First-principles data

Crystal & Space group & Case & Theory & Result \\
\hline
Na$_{4}$UO$_{5}$ & I4/m, #87 & +2.25% uniaxial strain along [001] & r²SCAN & static dielectric constant ε$_{0}$ 11.7 \\
ZnAl4As4S & R3m & - & SG4 & lowest zone-center optical phonon frequency (negative if imaginary) 48.34 1/cm \\
PbPr₂Sc₂O₇ & I4/mmm, no. 139 & - & PBEsol & cell volume per atom 13.7 A^3/atom \\
Mg2Hf2Zr & I4/mmm & - & r²SCAN & E$_{form}$ 0.03 eV per atom \\